DFT results

compound & symmetry & system & method & remark & result \\
\hline
Zn$_{2}$Be$_{2}$Te$_{3}$S & Cm & - & HSE & - & computed bandgap 2.26 eV \\
FeF$_{4}$ & Cmmm & +1.5% axial strain in the [100] direction & LC-ωPBE & not the ground state & magnetic moment 0.00 μ_B/atom \\
AgKTe & P-6m2 & - & GGA-PBEsol & - & polycrystalline shear modulus in the Voigt-Reuss-Hill approximation 14.41 GPa; polycrystalline Young's modulus (Hill) 36.87 GPa; elastic modulus C$_{11}$ 80.00 GPa; elastic modulus C$_{12}$ 40.05 GPa; elastic modulus C$_{13}$ 7.68 GPa \\
HgCd$_{3}$Sb$_{4}$As$_{4}$ & R3m & biaxial ε$_{∥}$ = +4.5%, (0001) plane & r2SCAN-L & - & near-Fermi-level density of states (DOS, window half-width ≈ 0.4 eV) 0.319 states/eV per atom; mean in-plane normal stress in the tension-positive convention 2.259 GPa \\
YCsSe$_{2}$ & P-3m1 & - & GGA-PBEsol & - & elastic Debye temperature θ$_{D}$ 214.5 K \\
Ir$_{5}$ZrP & P4/mmm & - & vdW-DF3-opt2 & - & enthalpy of formation -0.60 eV atom⁻¹ \\
AgNiLa$_{2}$ & R3m & - & vdW-DF & - & V/N 29.4 A^3/atom \\
SrAuIn2Ge & I4mm & -0.5% uniaxial strain along [110] & GGA-PBEsol & without LO-TO splitting & top zone-centre optical mode 205 1/cm \\
AgPt$_{5}$ & Cmmm & - & BLYP & - & enthalpy of formation 0.01 eV atom⁻¹ \\
Sr2Au3Si & R-3m & - & LDA & - & near-Fermi-level density of states (DOS, window half-width ≈ 0.2 eV) 0.374 states/eV per atom \\
RhRuZr$_{4}$ & P4/mmm & - & vdW-DF3-opt2 & - & V/N 18.8 A^3/atom \\
In$_{3}$B$_{2}$AsSb$_{4}$ & R3m & - & SG4 & - & near-Fermi-level density of states (DOS, window half-width ≈ 0.2 eV) 0.199 states/eV per atom \\
Ge$_{4}$Se$_{3}$S & Cm & - & optB88-vdW & doubtful & electron effective mass 0.25 mₑ \\
InBiSb$_{2}$S$_{6}$ & Cm & - & r2SCAN+D3(BJ) & - & softest optical mode frequency at q = 0 (negative if unstable) 49.55 1/cm \\
PtCaCN & P4/nmm & - & MACE-MPA-0 (machine-learned potential) & - & V/N 13.3 A^3/atom \\
LaKO$_{2}$ & R-3m & - & HSE & - & computed bandgap 5.27 eV \\
AlIn$_{3}$P$_{2}$As$_{2}$ & P3m1 & - & GFN1-xTB (tight binding) & without LO-TO splitting & top zone-centre optical mode 363 1/cm \\
SnGe9 & R3m & - & MACE-MPA-0 (machine-learned potential) & without LO-TO splitting & top zone-centre optical mode 266 1/cm \\
Ag$_{2}$Pd$_{3}$Mg & P-3m1 & - & r2SCAN+rVV10 & - & V/N 15.7 A^3/atom \\
Ti$_{2}$C & Pnnm & fixed Sc$_{2}$C cell & optB86b-vdW & - & near-Fermi-level density of states (DOS, window half-width ≈ 0.2 eV) 0.928 states/eV per atom \\
Hg$_{3}$CdH$_{4}$Br$_{4}$ & P1 & - & PET-OMat-S (machine-learned potential) & - & V/N 30.2 A^3/atom \\
NiLuF$_{6}$ & R-3 & fixed LuRhF$_{6}$ cell & GGA-PBEsol & - & near-Fermi-level density of states (DOS, window half-width ≈ 0.2 eV) 0.464 states/eV per atom; spin polarisation in the vicinity of the Fermi level 99.92 %; largest local spin magnetic moment μ$_{spin}$ 0.835 Bohr magnetons \\
Co$_{5}$Ta$_{3}$ & Cmmm & - & GGA-PBEsol & - & transverse wave speed c$_{T}$ in a polycrystalline solid 2.279 km s⁻¹; elastic Debye temperature θ$_{D}$ 327.6 K \\
Au$_{4}$NiMg$_{2}$ & I4/mmm & - & TM & - & near-Fermi-level density of states (DOS, window half-width ≈ 0.2 eV) 0.295 states/eV per atom \\
Fr6O2IBr & P-6m2 & - & GGA-PBEsol & without LO-TO splitting & top zone-centre optical mode 302 1/cm \\
PtAu5 & Cmmm & - & HISS & - & computed bandgap 0.00 eV \\
CuAgHf$_{2}$ & P4mm & - & TM & - & near-Fermi-level density of states (DOS, window half-width ≈ 0.2 eV) 0.539 states/eV per atom; average v$_{F}$ 4.634 10⁵ m/s \\
Al$_{2}$GaZn$_{2}$ & P2/m & - & GGA-PBEsol & doubtful: it relaxed to a cell whose proportions differ from the given one's by over 8% & V/N 16.4 A^3/atom \\
Sn$_{3}$SeS$_{5}$ & R3 & - & HSE06+D3(BJ) & without LO-TO splitting & top zone-centre optical mode 346 1/cm \\
RuW$_{2}$Ta & C2/m & - & GGA-PBEsol & - & computed bandgap 0.00 eV \\
Zn2SSe & P3m1 & - & GGA-PBEsol & - & V/N 20.8 A^3/atom \\
Ca3ZnSn2 & P4/mmm & - & SevenNet-l3i5 (machine-learned potential) & - & elastic modulus C$_{44}$ 14.62 GPa; Poisson's ratio (Voigt–Reuss–Hill average) 0.388; polycrystalline longitudinal sound velocity 3.403 km s⁻¹; transverse wave speed c$_{T}$ in a polycrystalline solid 1.458 km s⁻¹; elastic Debye temperature θ$_{D}$ 162.7 K \\